Within detailed balance with unit sticking on r2SCAN+rVV10//rev-vdW-DF2, CH3CH2CH3 adsorbed on Si-terminated PtSi(011) (axes b < a < c) (remark: the same calculation in rev-vdW-DF2 missed its lab check on binding energies) is found to have a log10(kd/s⁻¹) for desorption at 200 °C of 11.7, a log10(kd/s⁻¹) for desorption at 300 °C of 12.2 and a log10(kd/s⁻¹) for desorption at 400 °C of 12.5.
Within PBEsol, the band of the bend of SiH bonded to three Si (2 modes per cell) at the reacting site before the step Si-H* + Si(nPr)(OMe)3 → Si-Si(nPr)(OMe)2* + MeOH on H-saturated Si(100)-2×1 (two H per dimer, one on each Si) (lateral cell size 1.2 nm²) (remark: not checked against measurements; rough, from few k-points) is found to have an integrated IR absorption intensity per cell, summed over both in-plane polarisations of 580 km/mol.
Within DD-r2SCAN, the complex formed by silicon substituting for aluminum and germanium substituting for aluminum in wurtzite aluminium nitride (P6_3mc) (lowest-energy structure taken separately for each charge) (remark: the pair may not be bound; its two charges lie on unlike sites or axes; not checked against measurements) is found to have a charge-state transition level (2+/0) referenced to the VBM of 4.70 eV, a pressure coefficient of ε(+2/0) − EV of 22 meV/GPa and a pressure coefficient of the energy separation from the (+2/0) level up to the CBM of 21 meV/GPa.
Within r²SCAN, lanthanum substituting for magnesium in normal spinel magnesium aluminium oxide is found to have an unpaired-electron count n_unp at a net charge of +1 of 0.0 and an unpaired-electron count n_unp at a net charge of 0 of 1.
the gas-phase dissociative ionization e⁻ + PhCHO → Ph + HCO⁺ + 2 e⁻ (parent molecule: benzaldehyde) was studied in r2SCAN-D4//ωB97X-D3(BJ), where its thermodynamic threshold (T = 0 K) equals 12.43 eV.
The reaction InCH3(g) → InCH3* (adsorption of a growth species) on adsorbate-free GaAs(001)-β2(2×4) (2.55 nm² slab cell) was studied in HSE06-D3(BJ)//r2SCAN+rVV10 (remark: not checked against measurements), where its adsorption energy E(surface + adsorbate) − E(surface) − E(free adsorbate) equals -2.15 eV.
Within r²SCAN, a cobalt interstitial defect in 4H-carborundum (P6_3mc) (remark: a lower state may be missing) is found to have an unpaired-electron count n_unp at a net charge of +3 of 0.0, an unpaired-electron count n_unp at a net charge of +2 of 1, an unpaired-electron count n_unp at a net charge of +1 of 2, an unpaired-electron count n_unp at a net charge of 0 of 1, an unpaired-electron count n_unp at a net charge of -1 of 0.0 and a local magnetic moment on the Co atom in charge state +2, within its PAW sphere of 0.92 Bohr magnetons.
Within ωB97M-V//ωB97X-D3(BJ), gas-phase negative ion formation via e⁻ + GaCl(NH3) → Ga(NH3) + Cl⁻ (remark: not checked against measurements) is found to have a thermodynamic threshold (T = 0 K) of 1.23 eV.